Calculations on TiWMn in I4mm ((110)-plane biaxial strain: +1%) with mBEEF (remark: doubtful: the cell may not be fully relaxed) yield a mean density of states in a window of roughly ±0.2 eV centred on EF of 0.425 states/eV per atom and an avg. Fermi velocity vF of 5.341 10⁵ m/s.
Calculations on Y2V2O7 in Fd-3m (+1.5% biaxial strain in the (111) plane) with DFT (PBEsol) yield a magnetization M of 0.18 μ_B/atom.
Calculations on Ag3CrH6 in C2/m with PET-OMat-S (machine-learned potential) (remark: doubtful: it relaxed to a cell whose proportions differ from the given one's by over 8%; without LO-TO splitting) yield a top zone-centre optical mode of 1606 cm^-1.
Calculations on MgPb3S3Se in Pmmm with r²SCAN+rVV10 (remark: doubtful: it includes the strain energy of another functional's geometry) yield an E_f of -0.87 eV atom⁻¹.
Calculations on AgCu4CoSn2 in Pmm2 with DFT (PBEsol) yield a magnetization M of 0.07 μ_B/atom.
With PET-MAD-S 1.6+D3(BJ) (machine-learned potential), we obtain for TeAsCl in P3m1 a V/N of 26.7 Å^3/atom.
With rev-vdW-DF2, we obtain for Sb6SeS5 in P1 (under an applied pressure of 2 GPa) a mean density of states in a window of roughly ±0.4 eV centred on EF of 0.212 states/eV per atom.
With r²SCAN+D3(BJ), we obtain for WTiSSe3 in C2/m a smallest first-neighbour distance of sulfur of 2.416 Å and a longest S–neighbour distance in the first coordination sphere of 2.495 Å.
Calculations on Ag2CdGeSeTe3 in Aem2 (Cm chemical order, 42% hetero-pairs) with PET-OMat-S (machine-learned potential) yield a GH of 13.49 GPa, a VRH Young's modulus of 36.32 GPa, a highest zone-center phonon frequency of the computed cell of 226.6 cm^-1, an E_rel (reference: Cm ordering, 50% unlike pairs) of 0.756 meV per atom, a νH of 0.346 and a longitudinal wave velocity of the polycrystalline aggregate of 3.184 km s⁻¹.
With MN12-SX, we obtain for Ba3BiO in Pm-3m (+2% biaxial strain in the (111) plane) a calculated energy band gap of 0.00 eV.
With rev-vdW-DF2, we obtain for an atomically thin sheet of ordered SnSe0.5Te0.5 (in the unit cell of Ge2SeTe) a mean density of states in a window of roughly ±0.2 eV centred on EF of 0.099 states/eV per atom.
Calculations on Sc3Ti5N8 in R-3m with AM05 (remark: doubtful: it includes the strain energy of another functional's geometry) yield an E_f of -1.88 eV atom⁻¹.
Calculations on ZrP12 in Fm-3m with r2SCAN meta-GGA yield a V/N of 19.5 Å^3/atom.
Calculations on C18H8B2N4O4 in P-1 (under an applied pressure of 3 GPa) with r²SCAN+D3(BJ) yield a longest H–neighbour distance in the first coordination sphere of 1.080 Å and a ΔV/V0 of -14.08 %.
Calculations on Hf2Pt3 in Cmcm with r2SCAN meta-GGA yield a V/N of 17.5 Å^3/atom.
Calculations on Nb3B4 in Immm ((100)-plane biaxial strain: +1%) with MS0 yield a mean density of states in a window of roughly ±0.2 eV centred on EF of 0.298 states/eV per atom.